{"formula": "diamond (Fd-3m) with Sb_C defects at a concentration of 5.5×10²¹ cm⁻³ (site fraction 3.12%)", "case": "periodically repeated neutral dopants, lattice constants fixed at the undoped r2SCAN values, no SOC", "xc": "LAK on r²SCAN geometries", "remark": "not checked against measurements", "number of free electrons per dopant": 1}
{"formula": "Ga-doped MgZnO₂ (Pmc2₁), 6.25% Ga_Mg, 1.3×10²¹ cm⁻³", "case": "periodically doped ordered alloy, neutral impurities, r2SCAN cell parameters from before doping, excluding SOC", "xc": "LAK on r²SCAN geometries", "remark": "not checked against measurements", "number of free electrons per dopant": 1}
{"formula": "F-43m InP containing 6.1×10²⁰ cm⁻³ of Hf_In defects (3.12% of In sites)", "case": "regular array of uncharged dopant atoms, r2SCAN+rVV10-optimized cell of the undoped host, spin-orbit effects omitted", "xc": "LAK on r²SCAN geometries", "remark": "not checked against measurements; one dopant per cell can't show mixed charge states; dopant states pin the Fermi level, so the carrier count is an estimate", "number of free electrons per dopant": 0.03}
{"formula": "GaP (F-43m) at 6.25% Se occupancy of the P site (1.5×10²¹ Se atoms per cm³)", "case": "periodically repeated neutral dopants, lattice constants fixed at the undoped r2SCAN values, no SOC", "xc": "TASK on r²SCAN geometries", "remark": "not checked against measurements", "number of free electrons per dopant": 1}
{"formula": "cubic BN (F-43m) with O on 6.25% of the N sites (5.3×10²¹ cm⁻³)", "case": "periodic array of neutral dopants, at the undoped r2SCAN lattice, no spin-orbit coupling", "xc": "HSE06 on r²SCAN geometries", "remark": "not checked against measurements", "number of free electrons per dopant": 1, "calculated band gap of the undoped host [eV]": 5.787}
{"formula": "wurtzite-structure CdSe (P6₃mc) with an I concentration of 1.1×10²¹ cm⁻³, i.e. 6.25% of the Se replaced", "case": "regular array of uncharged dopant atoms, r2SCAN+rVV10-optimized cell of the undoped host, spin-orbit effects omitted", "xc": "LAK on r²SCAN geometries", "remark": "not checked against measurements", "number of free electrons per dopant": 1}
{"formula": "InSb (F-43m) with Ge on 6.25% of the In sites (9.0×10²⁰ cm⁻³)", "case": "periodic array of neutral dopants, at the undoped r2SCAN+rVV10 lattice, no spin-orbit coupling", "xc": "r²SCAN", "remark": "not checked against measurements; one dopant per cell can't show mixed charge states", "number of free electrons per dopant": 1}
{"formula": "hexagonal wurtzite CdSe (P6₃mc) containing 2.4×10²⁰ Al per cm³ on Cd sites, 1.39% of them", "case": "regular array of uncharged dopant atoms, r2SCAN+rVV10-optimized cell of the undoped host, spin-orbit effects omitted", "xc": "TASK on r²SCAN geometries", "remark": "not checked against measurements", "number of free electrons per dopant": 1}
{"formula": "Br-substituted InGaZnO₄ (R3m, 2.78% of the O sublattice, 1.4×10²¹ cm⁻³)", "case": "Ga and Zn separated into different layers, periodic neutral dopants, 1Ga+3Zn neighbor site, undoped r2SCAN lattice parameters, site sym. m, w/o SOC", "xc": "TASK on r²SCAN geometries", "remark": "not checked against measurements", "number of free electrons per dopant": 1}
{"formula": "Ce-doped MgZnO₂ (Pmc2₁), 12.5% Ce_Zn, 2.6×10²¹ cm⁻³", "case": "periodically doped ordered alloy, neutral impurities, r2SCAN cell parameters from before doping, excluding SOC", "xc": "r²SCAN", "remark": "not checked against measurements; one dopant per cell can't show mixed charge states; dopant states pin the Fermi level, so the carrier count is an estimate", "number of free electrons per dopant": 0.75}
{"formula": "Si₃Ge (P-4m2) with a substitutional As concentration of 1.9×10²⁰/cm³ (0.521% of Si lattice sites)", "case": "ordered alloy, neutral dopant supercell, mm2 site bonded to 2 Si and 2 Ge, cell not relaxed after doping (undoped r2SCAN lattice), no spin-orbit", "xc": "TASK on r²SCAN geometries", "remark": "not checked against measurements; another form is close in energy, and other methods may prefer it", "number of free electrons per dopant": 1}
{"formula": "ZnO (hexagonal, P63mc) with 6.25% Bi occupancy on the Zn site (2.6×10²¹ cm⁻³)", "case": "periodically repeated neutral dopants, lattice constants fixed at the undoped r2SCAN values, no SOC", "xc": "r²SCAN", "remark": "not checked against measurements; one dopant per cell can't show mixed charge states", "number of free electrons per dopant": 1}
{"formula": "H-doped rutile GeO₂ (P42/mnm) with 2.08% of the O sites substituted (1.5×10²¹ cm⁻³)", "case": "periodically repeated neutral dopants, lattice constants fixed at the undoped r2SCAN values, no SOC", "xc": "r²SCAN", "remark": "not checked against measurements; one dopant per cell can't show mixed charge states", "number of free electrons per dopant": 1}
{"formula": "GaAlAs₂ (P-4m2) with a substitutional S concentration of 3.4×10²⁰/cm³ (1.56% of As lattice sites)", "case": "periodically doped ordered alloy, neutral impurities, r2SCAN cell parameters from before doping, excluding SOC", "xc": "r²SCAN", "remark": "not checked against measurements", "number of free electrons per dopant": 1}